Calculated properties

Compound & Symmetry & System & Functional & Formation energy per atom [eV/atom] \\
\hline
Y$_2$HfTiO$_7$ (yttrium hafnium titanium oxide) & C2/m, No. 12 & C2/m-ordered, unlike-pair fraction 100% & DFT-PBE & -3.46 \\